DFT results

A neutral As vacancy (site 2 of 3) in Ba2MgCu3As4 (P-4m2) (30-atom cell, from the pure elements) was studied in r²SCAN+rVV10+SOC (remark: doubtful: it includes the strain energy of another functional's geometry), where its formation energy equals 0.98 eV.
Within DFT (r2SCAN), a neutral gold vacancy (V(Au)) (14-fold site) in Sc5RhAu4 (P4/mmm, #123) (40-atom host supercell, chemical potentials taken from the elemental phases) is found to have a formation energy of 2.02 eV.